Within r²SCAN, Ti substituting for Cu at the (112)[1-10] symmetric tilt grain boundary in θ-CuAl2 (most stable site, one solute atom per 0.83 nm²) is found to have a distance between the titanium solute and its closest copper neighbor of 2.54 Å, a distance between the titanium solute and its closest aluminum neighbor of 2.60 Å, a Hirshfeld-partitioned magnetic moment of solute Ti of 0.00 Bohr magnetons and a V_Voronoi of the Ti solute of 15.2 Å3.
Ti-doped Σ13 (320)[001] symmetric tilt grain boundary in fcc Cu (optimal segregation site, A = 0.69 nm² per solute atom) was studied in r²SCAN, where its distance between the titanium solute and its closest copper neighbor equals 2.68 Å, its Bader charge of the Ti solute equals 1.43 e, its Hirshfeld-partitioned magnetic moment of solute Ti equals 0.00 Bohr magnetons and its V_Voronoi of the Ti solute equals 14.0 Å3.